Calculated properties

La3AuIn2 (#123)
functional: r2SCAN+D3(BJ)-ATM
formation energy: -0.70 eV per atom

PtPd3Ge2Si2 (#38)
functional: BLYP
remark: doubtful: it includes the strain energy of another functional's geometry
formation energy: -0.21 eV per atom